Simulation summary

* La-Ni-Pd-Ga compound LaNiPdGa<sub>2</sub> [P4/nmm]: r2SCAN meta-GGA (remark: elastically unstable) density 8.04 g/cm³
* Ta-Ni-Al compound TaNi<sub>14</sub>Al [P4/mmm]: r2SCAN meta-GGA density 9.69 g/cm³
* Tm-Tl compound Tm<sub>5</sub>Tl<sub>3</sub> [P6<sub>3</sub>/mcm]: r2SCAN meta-GGA density 11 g/cm³
* MgZn2-type TbTc<sub>2</sub>: r2SCAN meta-GGA (remark: elastically unstable) density 10.7 g/cm³
* ZrTi4N2 [R-3m]: r2SCAN meta-GGA density 5.29 g/cm³
* Hg₄S₂SeTe [No. 121]: r2SCAN+rVV10 density 7.79 g/cm³
* C<sub>11</sub>H<sub>10</sub>O<sub>5</sub> [P2<sub>1</sub>]: r2SCAN+rVV10 density 1.62 g/cm³
* thallium titanium fluoride (Tl<sub>3</sub>TiF<sub>6</sub>) [Immm]: r2SCAN+U density 6.57 g/cm³